DFT results

## amorphous SiO2 with 4.1 OH per nm², carrying the product of O-H* + Mo(MeCp)(CO)2(NO) → O-Mo(CO)2(NO)* + MeCpH, reaction Mo(CO)2(NO)* + H2 → Mo(CO)(NO)(H2)* + CO, supercell area of 1.45 nm²
HSE06-D3(BJ)//r2SCAN+rVV10 results
remark: not checked against measurements; one patch of a glass that a learned potential made; the slab has a lower form
reaction energy to the adsorbed products, relative to the separated reactants: 1.12 eV
ΔE_rxn (separated reactants → separated products): 1.33 eV
by-product desorption energy: 0.20 eV

## clean TiN (100) facet, reaction [C2H6N]* + Ru(acac)2(CO)2 → [C2H6N]Ru(acac)2(CO)* + CO (Ru(acac)2(CO)2 = bis(acetylacetonato)dicarbonylruthenium) at a full inhibitor layer of bis(dimethylamino)dimethylsilane (bound by SiMe2(NMe2)2 → SiC4H12N* + C2H6N*; 1.1 per nm²), 10 Pa gas pressure, 1.78 nm² cell
transition-state theory on optB88-vdW//r2SCAN+rVV10 results
remark: not checked against measurements; a structure isn't fully relaxed; from a constrained structure, not a true saddle; the true top may be higher; with estimated vibrations
activation energy of the reaction from the adsorbed state, from the local Arrhenius slope at 250 °C: 2.51 eV
log10 of the forward rate constant from the adsorbed state (s⁻¹) at 250 °C: -11.1
log10 of the reactive sticking coefficient at 250 °C: -20.3

## bare W(110) slab, reaction HfCp2Me2 → Hf(C5H5)2Me* + Me* (HfCp2Me2 = bis(cyclopentadienyl)dimethylhafnium) at a full inhibitor layer of aniline (bound by aniline → C6H6N* + ½ H2; 2.7 per nm²), less one molecule per cell,, 10 Pa gas pressure, 1.48 nm² cell
transition-state theory on optB88-vdW//r2SCAN+rVV10 results
remark: not checked against measurements; a lower path may exist; with estimated vibrations
activation energy of the reaction from the adsorbed state, from the local Arrhenius slope at 250 °C: 0.83 eV
log10 of the forward rate constant from the adsorbed state (s⁻¹) at 250 °C: 2.0
log10 of the reverse rate constant in s⁻¹ at 250 °C: 5.5
log10 of the site-normalised forward rate (s⁻¹) at 250 °C, reverse step neglected: -1.7

## bare Ru(0001), reaction C4H11O3Si* + H2 → Si(nBu)(OH)3 + H* at a full inhibitor layer of butyltrihydroxysilane (bound by Si(nBu)(OH)3 → SiC4H11O3* + ½ H2; 5.1 per nm²), 1.57 nm² cell, gas at 10 Pa
transition-state theory on rev-vdW-DF2//r2SCAN+rVV10 results
remark: r2SCAN+rVV10 missed its lab check on layers' densities and losses; other bonds change too
lg(r_net / s⁻¹) per site, competing pathways excluded, T = 150 °C: -5.7
lg(r_net / s⁻¹) per site, competing pathways excluded, T = 250 °C: -3.0
lg(r_net / s⁻¹) per site, competing pathways excluded, T = 350 °C: -2.1
lg(r_net / s⁻¹) per site, competing pathways excluded, T = 450 °C: -1.4

## amorphous HfO2 with 6.7 OH per nm², MoO2Cl2 adsorbed on a full inhibitor layer of bis(dimethylamino)dimethylsilane (bound by SiMe2(NMe2)2 + H* → SiC4H12N* + C2H7N; 1.7 per nm²), 1.19 nm² cell, gas at 10 Pa
transition-state theory on HSE06-D3(BJ)//r2SCAN+rVV10 results
remark: not checked against measurements; one patch of a glass that a learned potential made; with estimated vibrations
log10 of the equilibrium fractional coverage by the intact molecule at 400 °C, ignoring reactions: -1.3

## bare Cu(111) slab, (cyclopentadienyl)tris(dimethylamido)hafnium adsorbed on a full inhibitor layer of thiophene (bound by thiophene → C4H3S* + ½ H2; 4.7 per nm²), less one molecule per cell,, supercell area of 1.48 nm²
optB88-vdW//r2SCAN+rVV10 results
remark: not checked against measurements; the inhibitors move aside, over an unknown barrier
molecular adsorption energy (negative if bound): -0.91 eV